DFT results

formula, system, method, remark, quadrupole coupling C_Q of ¹¹⁵In [MHz]
low-density amorphous InGaZnO4 (5.53 g/cm³), "In atom (bonded to 4 O; 3.54 Å from the defect) at an O vacancy (charge 0; the missing O was bonded to 1 In, 1 Ga and 2 Zn; nearest metals Ga at 1.6 Å, Zn at 1.8 Å, In at 2.2 Å, Zn at 2.6 Å and Ga at 3.5 Å)", LAK on r2SCAN geometries, "such values missed their lab check, which had only other elements; a learned potential made the glass", -178